Computed values

Crystal, System, Method, Remark, Shortest non-bonded adsorbate O to surface Ge distance [Å]
"EtOH adsorbed on Si0.5Ge0.5(100)-(2×1), with one H on each dimer atom", "coverage 0.82 per nm², intact", r2SCAN+rVV10, one random arrangement of the alloy, 3.22